Computed values

O at the Σ13 (510)[001] symmetric tilt grain boundary in fcc Cu, 1.02 solute atoms per nm² / RPBE (remark: the same calculation in r2SCAN missed its lab check) / most negative segregation energy among the sites, from the most stable site in bulk Cu (negative = attractive) -1.13 eV